First-principles data

crystal  space group  system  functional  remark  result
PtAl  P2<sub>1</sub>3  freestanding 1.72-nm-thick (110)-oriented thin film, film of 30 atomic layers, two Al-terminated surfaces cut 0.65 Å above the underlying Al/Pt layer, conduction along [001] at 300 K, site-projected using atomic spheres  r²SCAN  -  ballistic conductance projected onto layer 25 from the top (Al), normalised to the total 0.7 %; fraction of the ballistic conductance carried by layer 26 from the top (Al/Pt) 5.3 %; ballistic conductance projected onto layer 27 from the top (Pt), normalised to the total 4.7 %; ballistic conductance projected onto layer 28 from the top (Pt), normalised to the total 6.5 %; fraction of the ballistic conductance carried by layer 29 from the top (Al/Pt) 7.3 %; ballistic conductance projected onto layer 30 from the top (Al), normalised to the total 1.5 %
Ta  Im-3m  freestanding 1.17-nm-thick (110)-oriented thin film, 5 layers of atoms, upper face decorated with ordered nitrogen adatoms (6.5 nm⁻²), J ∥ [1-1-1], T = 300 K, decomposed by projected weight in spheres around the atoms  r²SCAN  -  ballistic conductance fraction on the N adatoms 1.4 %; fraction of the ballistic conductance carried by layer 1 from the top 15.7 %; fraction of the ballistic conductance carried by layer 2 from the top 17.8 %; fraction of the ballistic conductance carried by layer 3 from the top 20.1 %; fraction of the ballistic conductance carried by layer 4 from the top 19.9 %; fraction of the ballistic conductance carried by layer 5 from the top 24.9 %
NiSi2  Fm-3m  free-standing 0.86 nm diameter [100] nanowire, 24 atoms per repeat, as Ni8Si16, 300 K, current along the wire, by projection on atomic spheres  r²SCAN  magnetic here, unlike the bulk, perhaps spuriously; another spin state competes  fraction of the ballistic conductance carried by undercoordinated atoms 86.0 %